compound, space group, case, theory, result
epsilon-Hf3N2, -, under biaxial strain of +1% in the (0001) plane, r2SCAN, volume per atom 14.0 Å^3/atom
InGaNSb, "P3m1, no. 156", under biaxial strain of +1% in the (0001) plane, PBEsol, length of lattice vector a 3.914 angstrom; length of lattice vector c 6.546 angstrom; mass per unit volume 6.125 g/cc; mean NN distance 2.190 angstrom; shortest center-to-vertex distance in the Ga coordination polyhedron 1.934 angstrom; longest center-to-vertex distance in the Ga coordination polyhedron 1.934 angstrom
ordered Mg0.5Zn0.5Se, "R3m, no. 160", uniaxial strain ε = +1.5% along [0001], PBEsol, average transverse strain -0.409 %
2H-AlN, -, -2.4% axial strain along [11-20] at fixed cross-section, PET-MAD-S 1.6 (machine-learned potential), elastic strain energy 7.237 meV per atom; applied uniaxial stress (σ > 0 for tension) -9.641 GPa